First-principles data

Y4As2PTe [P2/m]
functional: r²SCAN+rVV10
⟨q_Bader⟩(Y): 1.79 e
⟨q_Bader⟩(As): -1.89 e
⟨q_Bader⟩(P): -1.94 e
⟨q_Bader⟩(Te): -1.43 e